DFT results

We ran r²SCAN+rVV10 on monoclinic BiMnSe<sub>2</sub>I (space group C2/m) and found that its phonon free energy at 50 K is 19 meV per atom, its phonon free energy at 100 K is 11 meV per atom, its phonon free energy at 200 K is -18 meV per atom, its phonon free energy at 298 K is -59 meV per atom, its phonon free energy at 600 K is -228 meV per atom and its phonon free energy at 1000 K is -513 meV per atom.
When orthorhombic cesium iron selenide CsFe<sub>2</sub>Se<sub>3</sub> (space group Cmcm) is calculated with r²SCAN+rVV10, the phonon free energy at 50 K is 26 meV per atom, the phonon free energy at 100 K is 20 meV per atom, the phonon free energy at 200 K is -5 meV per atom, the phonon free energy at 298 K is -42 meV per atom, the phonon free energy at 600 K is -195 meV per atom and the phonon free energy at 1000 K is -459 meV per atom.